Task: estimate the r²SCAN result for VFeRu3 (#2).
Answer: plasma energy ħω_p 2.72 eV, Fermi velocity vF (rms) 2.12 ×10⁵ m/s, ρλ 15.7 ×10⁻¹⁶ Ω m², minimum unscreened plasma frequency 2.25 eV, largest principal plasma frequency 3.09 eV and ρλ along the most favorable axis 12.3 ×10⁻¹⁶ Ω m²

Q: What does r²SCAN give for Hf3NiAu2Zn3 (#189)?
A: The cell volume per atom is 17 Å3/atom.